Calculated properties

rev-vdW-DF2 predicts that the band of the O-H stretch of weakly hydrogen-bonded OH bonded to Si (the lower in wavenumber of 2 such; 2 modes per cell) at the reacting site before the step O-H* + SiMe2(NMe2)2 → O-SiMe2(NMe2)* + HNMe2 on α-cristobalite SiO2(101) with 4.9 single silanols per nm² (1.6 nm² cell) has an avg. bond length (stretching bonds) of 0.981 angstrom.